Calculated properties

* Cu2ZnSiS4 in Pmn21: r2SCAN ΔE_f -0.70 eV per atom
* tetragonal LiBS₂ in I4̄2d, tetragonal: LAK ΔE_f -0.97 eV per atom
* orthorhombic FrAgO₂ in Cmcm, orthorhombic: PBEsol static k value 7.4
* TiCoSi in P4/nmm, at 5 GPa: HSE06 (remark: without LO-TO splitting) highest optical phonon frequency at Γ 455 cm-1
* orthorhombic Ti₂WAl₅ in Pmm2, orthorhombic: MS-B86bl ΔE_f -0.27 eV per atom
* monoclinic ordered HgTeSe₁.₅S₀.₅ in Cm, monoclinic, (001)-plane biaxial strain: -1.5%: rVV10 lowest ω_opt(Γ) (< 0 if imaginary) 11.44 cm-1
* Cu2CaSnSe3S in Cm: HSE03 V/N 25.2 Å^3/atom
* Ta4Pd5Au in Cmmm: HSE12 average DOS within approximately ±0.2 eV of the Fermi level 0.429 states/eV per atom
* CdBeSSe in Pmn21: r2SCAN direction-averaged optical dielectric constant 5.625, orientationally averaged refractive index in the long-wavelength limit 2.372
* BeSnPAs in I212121: PET-MAD-S 1.6 (machine-learned potential) V/N 21.1 Å^3/atom
* KInS2 in I-4m2: mBJ conduction-band effective mass 0.38 m_e
* CuAl2-type AgIn₂: HSE06 computed bandgap 0.00 eV [expt.: band gap 0 eV (C16, a metal, no gap)]
* rocksalt ScS, uniaxially strained by -2.25% along [001]: PET-MAD-S 1.6 (machine-learned potential) strain energy 7.142 meV atom⁻¹, uniaxial stress (tension positive) -5.982 GPa
* Ta3Rh5 in Amm2: PET-MAD-S 1.6 (machine-learned potential) ΔE_f -0.55 eV per atom
* K5AuI4 in I4/mmm: HSE06 computed lowest direct band-gap energy E_dir 3.631 eV
* triclinic ordered RuOI₀.₅Br₁.₅ in P1, triclinic, at the lattice parameters of Nb₂O₂IBr₃: r2SCAN+rVV10 ⟨d_NN⟩ 2.250 Å, mean distance between the ruthenium site and the 2 closest atoms 1.939 Å
* orthorhombic ordered Sn₀.₂₅Si₀.₇₅ in Imm2, orthorhombic: M08-HX computed lowest direct band-gap energy E_dir 2.835 eV
* rhombohedral Mg₃Zr₂ in R3̄m, rhombohedral: PBEsol lowest ω_opt(Γ) (< 0 if imaginary) 63.98 cm-1
* YZrSb2 in R-3m: TM V/N 26.3 Å^3/atom
* rhombohedral Au₂InSn in R3m, rhombohedral: HSE03 V/N 23.3 Å^3/atom
* NaBeN in P63/mmc: HSE06 computed lowest direct band-gap energy E_dir 2.320 eV
* Sn4Ge7Si in P3m1, -3% biaxial strain in the (0001) plane: BLYP V/N 28.3 Å^3/atom
* Mn2AlB2 MAB phase in Cmmm, +2% uniaxial strain along [100]: PET-OMat-S (machine-learned potential) (remark: without LO-TO splitting) highest optical phonon frequency at Γ 867 cm-1
* orthorhombic Au₂GeSSe₂ in Cmc2₁, orthorhombic: r2SCAN (remark: doubtful) cell length a 13.36 Å
* rhombohedral ordered Cd₀.₈Hg₀.₂Se in R3m, rhombohedral, under 4 GPa: r2SCAN lowest ω_opt(Γ) (< 0 if imaginary) 13.11 cm-1
* skippenite (Bi₂Se₂Te) in R3̄m, rhombohedral, sheared by +3.6% between the [11̄00] and [112̄0] axes: LDA strain energy 3.878 meV atom⁻¹, σ_shear 1.181 GPa
* hexagonal C₆N₆O₃ in P6₃/m, hexagonal: HSE06+D3(BJ) computed bandgap 3.79 eV
* Li2SrPbP2 in P-3m1: r2SCAN V/N 21.4 Å^3/atom
* Fr6Te2SeS in P3: PBEsol direction-averaged optical dielectric constant 4.578, orientationally averaged refractive index in the long-wavelength limit 2.140
* BeZn3SeTeS2 in Pmm2: PBEsol transverse elastic wave velocity in the polycrystal 2.640 km s⁻¹, θ_D from the mean sound velocity 320.4 K
* β-Ga₂O₃: HSE06 computed lowest direct band-gap energy E_dir 4.132 eV [expt.: smallest direct gap 4.9 eV (β, ARPES)]
* Ta2O5 in Cmmm, +1.2% shear strain between [100] and [010]: r2SCAN strain energy 0.095 meV atom⁻¹, σ_shear 0.184 GPa